Task: estimate the r²SCAN molecular dynamics result for the recoil ejection of Ge from the surface of bare Si0.5Ge0.5(100), with buckled dimers (p(2×2)) (kick along the outward normal to the Ge atom, which has 3 Ge-Ge and 1 Ge-Si bonds to the surface and lies 1.50 Å below the highest atom, 1.22 nm² cell at 0 K, one trajectory after a recoil of 9.73 eV).
Answer: F_restoring on Ge at t = 92.29 fs 1.81 eV/Å, F_restoring on Ge at t = 112.6 fs 1.49 eV/Å, F_restoring on Ge at t = 136.05 fs 1.07 eV/Å, F_restoring on Ge at t = 167.85 fs 0.51 eV/Å and F_restoring on Ge at t = 199.64 fs 0.19 eV/Å